Computed values

| compound | space group | case | theory | remark | result |
|---|---|---|---|---|---|
| zinc-blende ZnTe | - | tellurium-site chlorine | HSE06 | - | r_min(Cl–Zn), charge state q = +1 2.52 Å; magnitude of the Cl displacement from its lattice site for defect charge +1 0.25 Å; r_min(Cl–Zn), charge state q = -1 2.38 Å; magnitude of the Cl displacement from its lattice site for defect charge -1 0.85 Å |
| Mg substituting for Al at the (101)[010] symmetric tilt grain boundary in θ-CuAl2 | - | substituting on the most open Al site, one solute atom per 0.92 nm² | r2SCAN | not checked against measurements; a lower structure of the clean boundary exists | energy of the segregated solute minus that of the solute on a substitutional site in bulk CuAl₂ -0.28 eV |
| WOI₂* → WI₂* + O* on the Si-terminated tetragonal WSi₂(112) surface | - | - | harmonic transition-state theory on optB88-vdW//rev-vdW-DF2 | the same calculation in rev-vdW-DF2 missed its lab check on barriers; the surface itself rearranges; the saddle has no imaginary mode on a rigid slab; the barrier may be too low, as DFT didn't follow the whole path | base-10 logarithm of the forward reaction rate constant in s⁻¹ at 200 °C 6.7; base-10 logarithm of the forward reaction rate constant in s⁻¹ at 300 °C 7.7; base-10 logarithm of the forward reaction rate constant in s⁻¹ at 400 °C 8.5; log10 of the reverse rate coefficient in s⁻¹ per surface site at 300 °C, for unit coverages of the reacting species 3.9 |
| a shorted capacitor of tetragonal (P4mm) BaTiO3 (001) between Ir(001) electrodes | - | 16 cation planes thick, ending in TiO2 below and BaO above, fcc Ir strained to fit the film, abrupt single-domain model, polarized toward the top interface, at the interface that the polarization points away from | r2SCAN+rVV10 | not checked against measurements | vertical distance between the outermost film cations and the electrode's surface plane 2.11 Å; buckling Δz of the first electrode plane 0.00 Å; total Bader charge in the interface-side half of the electrode slab 1.00 e/nm²; average Bader charge of the film's outermost O atoms -1.14 e; maximum height of the film's O atoms above its outermost cation plane 0.06 Å |
| TiI* → Ti* + I* step on silicon-terminated C54-TiSi₂(111) | - | - | optB88-vdW//rev-vdW-DF2 | this method puts whole depositions too far uphill | energy change of the surface reaction, each species adsorbed on its own 0.90 eV |
| interstitial H in amorphous In-Zn oxide (In:Zn = 1:2) | - | charge -1, as a hydroxyl whose O is bonded to Zn at 2.05 Å, In at 2.17 Å, Zn at 2.38 Å, with the next O 2.5 Å from H | r2SCAN | a learned potential made the glass; this method's wavenumbers just missed their lab check | harmonic O–H stretch wavenumber 3732 cm^-1; O-H bond length 0.966 Å; net atomic charge of H from Bader analysis 0.57 e |
| reaction Mo(PF3)6(g) + 9 H2(g) + 6 NH3(g) → Mo(s) + 3 N2(g) + 6 PH3(g) + 18 HF(g) | - | - | ωB97M-V with measured sublimation enthalpies | this method missed its lab check | 298 K reaction enthalpy 14.77 eV |
| zinc-blende SiGe | - | Sᵢ migration, an ordered alloy, path: the lowest for long-range travel, charge 0 | PBEsol | a rival form or path lies close; not checked against measurements | pressure derivative of the migration barrier, dE_m/dP 0.0 Å3; dE_m/dε for in-plane biaxial strain, (001) plane (ε > 0 in tension, min. over orientations) -88 meV/%; rate of change of the diffusion barrier with equibiaxial tensile strain in the (001) plane, highest value over orientations 176 meV/%; smallest signed change in migration barrier per unit tensile strain over all orientations, uniaxial stress along [110] -49 meV/%; largest (most positive) strain coefficient of the migration energy among orientations, under uniaxial tension along [110] 115 meV/% |
| amorphous W₂C with one added Si atom | - | largest-void insertion with ionic relaxation, mean of the per-site values | RPBE on r2SCAN geometries | the same calculation in r2SCAN missed its lab check; a learned potential made the glass; the glass settled further at some sites; other atoms move most in some hops; single hops understate the barrier to diffusion | smallest single-jump activation barrier 1.70 eV; saddle-point solution energy of the lowest-barrier hop vs. bulk Si 2.06 eV |
| amorphous 5:1:6 indium-gallium-zinc oxide | - | Zn atom (bonded to 4 O; to 5 O without the defect; 3.80 Å from the defect) at an O vacancy holding one H (charge +1; as H on metal; the missing O was bonded to 1 In, 1 Ga and 1 Zn; nearest metals Zn at 1.8 Å, Ga at 2.0 Å, In at 2.7 Å, Zn at 3.3 Å and Zn at 3.4 Å) | LAK on r2SCAN geometries | such values missed their lab check; a learned potential made the glass | ⁶⁷Zn quadrupole coupling constant (C_Q) 18.0 MHz |
| one Ga atom on free-standing monolayer h-BN with a four-atom hole (one N and its three neighbours) | - | where it lands | r2SCAN+rVV10 | this method missed its lab check | out-of-plane distance from the center plane of the sheet 0.01 Å |
| bare (100)-oriented silicon surface with asymmetric dimers in a primitive (2×2) pattern | - | N atom (in C9H24HfN3; bonded to 2 C and Hf; one of 2 alike) of the adsorbed product of the step Hf(NEtMe)4 → Hf(NEtMe)3* + NEtMe*, coverage 0.85 × 10¹⁴ cm⁻² | r2SCAN ΔSCF on r2SCAN+rVV10 geometries | its lab check passed, but had no case like this; the product may have lower forms | N 1s core ionization energy (relative to the vacuum level of the surface with no adsorbate, calibrated using one experimental peak) 403.44 eV |
| IGZO | P2/m, #10 | vacancy-tin pair (V_O–Sn_In), ordered-cation model, In site coordinated by 6 O at 2.19 Å on average and O site by 3 In and 1 Zn at 2.12 Å on average, total magnetization 1 μB (q = +2) and 0 μB (q = +1) | HSE06 | one charge is never the lowest (negative U); the pair isn't bound at some charges | (2+/1+) thermodynamic transition level above the valence band edge 1.95 eV; (2+/1+) thermodynamic transition level below the conduction band edge 1.07 eV |
| monoclinic HfO₂, space group P21/c, with Sc on 12.5% and Ta on 12.5% of cation sites | - | σ = 0, single SQS configuration, Hf₂₄Sc₄Ta₄O₆₄ | LDA | not checked against measurements | E − E_Pca2_1 -50.7 meV per formula unit |
| amorphous HfO2 with 6.7 OH per nm² | - | ethanethiol adsorbed, 1.19 nm² cell | ωB97M-V//r2SCAN+rVV10 | not checked against measurements; one patch of a glass that a learned potential made | adsorption energy for molecular (undissociated) adsorption, negative if favourable -1.01 eV |
| cubic boron arsenide | - | arsenic-site carbon, defects of charge -1 at 1 × 10²⁰ cm⁻³, no scattering by free electrons or holes | r2SCAN + T-matrix and Boltzmann transport | this method missed its lab check on dopants that give free carriers | average phonon-defect scattering rate at 1.5 THz 0.15 ns⁻¹; average phonon-defect scattering rate at 2 THz 0.45 ns⁻¹; average phonon-defect scattering rate at 3 THz 2.1 ns⁻¹; average phonon-defect scattering rate at 4 THz 8.5 ns⁻¹; average phonon-defect scattering rate at 6 THz 47 ns⁻¹; average phonon-defect scattering rate at 8 THz 67 ns⁻¹ |